crystal	symmetry	case	functional	remark	result
Ru(C5H5)2 crystal	-	molecular crystal, orthorhombic, sp. gr. Pnma, 4 f.u. per unit cell	rev-vdW-DF2	this method missed its lab check on differences between like compounds; melting and decomposition are ignored; this method overstates metal-organics' vapor pressures, on average over tenfold; this functional's sublimation energies depend on the pseudopotentials	log10 vapour pressure (Pa) at 25 °C -0.2; log10 vapour pressure (Pa) at 75 °C 1.9; log10 vapour pressure (Pa) at 125 °C 3.5; T_sub(P_vap = 1 Torr) 354 K
wurtzite GaN	P63mc	Sc on Ga's site next to interstitial H, charge -1, Cs symmetry, local vibrational mode: the 4th highest of 4, mostly of atoms other than the defect's H, in a phonon gap	r2SCAN meta-GGA	-	fractional contribution to the mode kinetic energy from a Sc neighbour 1.85 Å away from the H of the defect 0.34; mode kinetic energy fraction on the top contributor of 3 nearby Ga atoms 0.10; squared amplitude of the normalised mass-weighted eigenvector on a nearby Ga atom (2nd largest value among 3 such atoms) 0.08; modal KE fraction (nearby Ga, 3rd highest value of 3) 0.08; fractional contribution to the mode kinetic energy from a Ga neighbour 1.84 Å away from the H of the defect 0.08; fractional contribution to the mode kinetic energy from a Ga neighbour 1.86 Å away from the H of the defect 0.04
cuprite (Cu2O)	-	interstitial H paired with interstitial H, charge 0, C1 symmetry, local vibrational mode: the 2nd highest of 6 found about its light atoms, mainly a stretch of Cu-H	r2SCAN meta-GGA	the structure may be metastable in r2SCAN; the defect has a further local mode, which wasn't calculated; rough, as the stretch pulls hard on its neighbours	harmonic wavenumber ν̃ 1500 cm^-1; harmonic frequency with both H atoms of the defect replaced by D 1070 cm^-1
t-Hf0.5Zr0.5O2:Y (P42/nmc) with 12.5% Y on the cation sublattice and 3.12% charge-compensating V_O on the O sublattice	-	epitaxially strained to the (111) plane of the polar phase at +2% biaxial strain, in its own lowest-energy orientation, single Hf14Zr14Y4O62 SQS	DFT (PBEsol)	not checked against measurements; the tetragonal cell is distorted, and is tetragonal only on average	⟨ε∞⟩ 5.15
an isolated pair of neutral Sn and Re atoms	-	lowest electronic state found	scalar-relativistic r²SCAN	-	highest occupied molecular orbital energy at a separation of 0.9 Å -5.60 eV; highest occupied molecular orbital energy at a separation of 1 Å -5.56 eV; highest occupied molecular orbital energy at a separation of 1.1 Å -5.37 eV; highest occupied molecular orbital energy at a separation of 1.2 Å -5.19 eV; highest occupied molecular orbital energy at a separation of 1.3 Å -4.95 eV; highest occupied molecular orbital energy at a separation of 1.4 Å -4.71 eV
reduced-density amorphous InGaZnO4 (ρ = 5.53 g cm⁻³)	-	O atom (bonded to 2 In, 1 Ga and 1 Zn; 2.60 Å from the defect) at interstitial H (charge -1; as a hydroxyl; nearest metals Zn at 2.4 Å, Ga at 2.4 Å, Ga at 2.5 Å, Ga at 2.6 Å and In at 2.7 Å)	LAK on r²SCAN geometries	such values missed their lab check; a learned potential made the glass; metals trap two of the electrons, and in HSE06 such forms are almost never as stable as charge +1; includes a lasting rearrangement of the glass	¹⁷O C_Q 3.84 MHz
adsorbed Al atom on Al/Ru-terminated Ru2Al3(110) (Os2Al3 structure)	-	without surface reconstruction	r2SCAN meta-GGA	this method missed its lab check on pure metals' adatoms; a lower path may exist; this ideal face wouldn't be stable in equilibrium; uses lower magnetic states in which it wasn't relaxed	migration barrier across [-110] 2.49 eV
a-SiO2 (4.1 OH/nm²)	-	MoCl5 adsorbed on a full inhibitor layer of 2,2,6,6-tetramethyl-3,5-heptanedione (enol) (bound by Hthd + OH* → C11H19O2* + H2O; 1.4 per nm²), surface cell area 1.45 nm²	r²SCAN+rVV10	one patch of a glass that a learned potential made; the reference layer relaxed to a lower form; the slab has a lower form	closest Cl···Si contact, Cl of the molecule to Si of the surface 3.56 Å; Δz of the precursor's Mo from the undisturbed layer's top heavy atom, positive above it -0.9 Å; Bader net charge of the adsorbate -0.01 e
monoclinic HfO2	-	interstitial H paired with a substitutional F impurity at the O site, oxygen site having 3 hafnium neighbours, mean distance 2.08 Å, excess of spin-up over spin-down worth 0 μB at charge +2 and 1 μB at charge +1	HSE06 hybrid DFT	one charge is never the lowest (negative U); the pair isn't bound at some charges	mass-weighted displacement ΔQ between charge states +2 and +1 2.32 amu^½ Å; maximum displacement of any atom between the q = +2 and q = +1 geometries 0.19 Å
CH4 adsorbed on Mo(110) precovered with 5.3 CH3 per nm²	-	1.12 nm² cell	rev-vdW-DF2	-	Bader charge on the adsorbate (net) -0.01 e; adsorbate-induced work function change -0.03 eV; ω_max of the adsorbate (harmonic) 3055 cm^-1
adsorbate-free Cu(111)	-	surface Cu atom (bonded to 9 Cu, and to I and Hf of the adsorbate; 0.1 Å above the adsorbate-free surface's top heavy atom; one of 3 alike) beside intact adsorbed HfI4, adsorbed at a surface density of 1.14 × 10¹⁴ per cm²	PBEsol ΔSCF on r²SCAN+rVV10 geometries	its lab check passed, but had no case like this	Fermi-referenced Cu 2p3/2 XPS binding energy calibrated to a single measured peak 932.71 eV; XPS chemical shift of Cu 2p3/2 from the substrate component -0.10 eV
gas-phase abstraction TS connecting the reactants ZnCl2 + CH3 to the products ZnCl + CH3Cl	-	along the doublet reaction coordinate	ωB97X-D3(BJ)	-	r_Zn–Cl (breaking bond) 2.35 Å; Mayer bond order of the breaking Zn–Cl bond 0.68; forming C–Cl bond length 2.02 Å; Mayer bond order of the forming C-Cl bond 0.57
vacuum-separated Hf0.5Zr0.5O2 (001) slab containing 12 cation planes and constructed from the non-centrosymmetric orthorhombic structure (space group Pca2_1)	-	polarization along the c axis, alternating Hf/Zr layers, OH⁻ added to the positive side and H⁺ to the negative side, 1 of each per 26 Å² surface cell	r²SCAN+rVV10	not checked against measurements	surface excess stress parallel to the cell edge of length 5.04 Å (positive values indicate tension) 2.36 N/m; diagonal component of the surface stress tensor perpendicular to the 5.04 Å lattice vector (tension taken as positive) -0.33 N/m; absolute shear surface stress along the 5.04 Å lattice vector 2.49 N/m
amorphous In-Ga-Zn oxide (In:Ga:Zn = 10:1:1)	-	O atom (bonded to 2 In and 2 Ga; 3.97 Å from the defect) at interstitial H (charge -1; as H on metal; nearest metals In at 1.9 Å, In at 2.2 Å, In at 2.6 Å, In at 3.2 Å and In at 3.3 Å)	r2SCAN meta-GGA	not checked against measurements; a learned potential made the glass; usually not the lowest form at this charge; without the cell's charged background, about 0.2 eV higher per unit of positive charge; with the core hole its sign may differ	O 1s binding energy shift without final-state effects, relative to the O average in the defect-free film -0.33 eV; initial-state contribution to the O 1s binding energy shift, referenced to the same atom with no defect present -0.01 eV
one Au atom on free-standing graphene with a six-atom hole (one ring) whose 6 rim atoms are replaced by O	-	-	rev-vdW-DF2 on r²SCAN+rVV10 geometries	the same calculation in r2SCAN+rVV10 missed its lab check; the saddle is unconfirmed	ETS (through-sheet penetration, free atom = 0) 0.08 eV; relative energy of the pass-through transition state (zero: adatom on pristine sheet) 0.45 eV
the gas-phase ligand exchange GeH4 + SiH2Cl2 → GeH3Cl + SiH3Cl	-	-	transition-state theory with Eckart tunneling on PBE0-D3(BJ)//ωB97X-D3(BJ)	not checked against measurements	decadic logarithm of the reaction rate constant in cm³ per molecule per second at 100 °C in the high-pressure limit -37.1; decadic logarithm of the reaction rate constant in cm³ per molecule per second at 200 °C in the high-pressure limit -31.9; decadic logarithm of the reaction rate constant in cm³ per molecule per second at 300 °C in the high-pressure limit -28.5; decadic logarithm of the reaction rate constant in cm³ per molecule per second at 400 °C in the high-pressure limit -26.0
gas-phase reaction GaH2(tBu) → GaH + isobutane	-	-	ωB97M-V//PBE0-D3(BJ)	not checked against measurements	reaction enthalpy at 298 K 27.6 kJ/mol; G(products) − G(reactants) at 298 K and 1 bar -7 kJ/mol; G(products) − G(reactants) at 500 K and 1 bar -30 kJ/mol; G(products) − G(reactants) at 700 K and 1 bar -53 kJ/mol
silicon (100) surface in the 2×1 reconstruction with one hydrogen atom bonded to each dimer atom	-	surface Si atom (bonded to H and 2 Si, and to O of the adsorbate; 0.1 Å above the adsorbate-free surface's top heavy atom; one of 2 alike) beside reacted N2O (split into N2 (with no bond to the surface) and O (on Si)), adsorbed at a surface density of 0.85 × 10¹⁴ per cm²	PBEsol ΔSCF on r²SCAN+rVV10 geometries	other products may be lower	Si 2p3/2 core-level binding energy (CLBE, from the surface's pre-adsorption vacuum level, aligned to one measured peak) 105.04 eV; XPS chemical shift of Si 2p3/2 from the substrate component 1.04 eV
B4 ZnO	-	vacancy on the O sublattice, charge +2, atom: Zn with 3 O at 1.89 to 1.90 Å, 2.4 Å from the defect	r2SCAN meta-GGA	-	ground-state Bader charge of Zn 1.20 e; Δq_Bader(Zn) relative to the pristine bulk -0.07 e
Zn-doped m-Hf0.5Zr0.5O2 (P21/c), 3.12 cat% Zn, with 1.56% compensating O vacancies	-	epitaxially strained to the (001) plane of the polar phase at 0% biaxial strain, in its own lowest-energy orientation, single Zr16Hf15ZnO63 SQS	DFT-LDA	not checked against measurements	mean static relative permittivity at constant strain 18.3; static ε^S33 in the film frame, long axis along the normal and twofold axis in the plane 15.4; ⟨ε∞⟩ 5.12; smallest principal component of the clamped static dielectric tensor 15.1; intermediate principal static κ at fixed strain 19.5; highest principal component of the static clamped-strain permittivity 20.3
reaction Al(N(CH3)2)3* + Co(tmeda)Cl2* → Al(N(CH3)2)3Cl* + Co(tmeda)Cl* on Al/Co-terminated CoAl(110)	-	tmeda: tetramethylethylenediamine	rev-vdW-DF2	this method missed its lab check; close to its periodic image, so may depend on the cell's size; the barrier may be far too high, as the path may not begin at the reactant's lowest pose; no saddle, as the path falls straight to the products	barrier along the proposed path, relative to the separately adsorbed reactants 0.83 eV
reaction HCl + Ga(OH)2(SbH2)(H2O) → GaCl(OH)2(H2O) + SbH3 in aqueous solution	-	undissociated solutes at 1 mol L⁻¹ in pure water, no explicit solvent molecules	r²SCAN-D4/SMD//B3LYP-D4	checked against only a few measurements	G(products) − G(reactants) at 25 °C -63.9 kJ/mol
clean C54-TiSi2(001) surface	-	MoCl5 adsorbed on a full inhibitor layer of aniline (bound by aniline → C6H6N* + H*; 4.5 per nm²), less one molecule per cell,, surface cell area 1.57 nm²	optB88-vdW//r²SCAN+rVV10	not checked against measurements; the slab has a lower form	adsorption energy for molecular (undissociated) adsorption, negative if favourable -2.32 eV
CH3NH2(ads) → CH3NH(ads) + H(ads) on Si-terminated tetragonal MoSi2(112)	-	-	RPBE//rev-vdW-DF2	not checked against measurements	reaction energy at infinite separation of the adsorbed species -0.50 eV